1. monoclinic ordered PbSe₀.₈Te₀.₂ (#12), uniaxial strain ∥ [001]: -0.75%: SevenNet-0 (machine-learned potential) (remark: without LO-TO splitting) top zone-centre optical mode 124 cm-1
2. rhombohedral Mo₂SSe₂Te (#160), +2.4% (0001) biaxial strain: rVV10 lowest optical phonon frequency at Γ (imaginary shown as negative) 26.93 cm-1